First-principles data

SevenNet-l3i5 (machine-learned potential) predicts that monoclinic Au3Ag5 [Pm, #6] has a lowest optical phonon frequency at Γ (imaginary shown as negative) of 44.63 1/cm.
MACE-MPA-0 (machine-learned potential) predicts that orthorhombic TeSeMoO9 [Amm2, #38] has a lowest optical phonon frequency at Γ (imaginary shown as negative) of -344.9 1/cm.
SevenNet-l3i5 (machine-learned potential) predicts that hexagonal RbAlSiO4 [P63, #173] has a lowest optical phonon frequency at Γ (imaginary shown as negative) of 63.70 1/cm.
PET-OMAD-S (machine-learned potential) gives orthorhombic TaW [Cmmm, #65] (-1.5% uniaxial strain parallel to [100]) a lowest optical phonon frequency at Γ (imaginary shown as negative) of 126.1 1/cm.